Computed values

* wurtzite BeO [P63mc], As on O's site: HSE d_NN(As–Be) at q = +1 2.03 Å, off-center displacement of As (charge state +1) 0.07 Å, d_NN(As–Be) at q = 0 2.00 Å, off-center displacement of As (charge state 0) 0.07 Å, d_NN(As–Be) at q = -1 1.96 Å, off-center displacement of As (charge state -1) 0.01 Å